Calculated properties

crystal; space group; case; theory; volume [Å^3/atom]
Ta3W2Co; P4/mmm; -; SevenNet-l3i5 (machine-learned potential); 16.1
TaW2MoN4; Amm2; -; PBEsol; 10.2
GaAl3AsSb3; Amm2; at 2 gigapascals; N12; 26.2
SrInFeF6; P3m1; -; SevenNet-0 (machine-learned potential); 13.8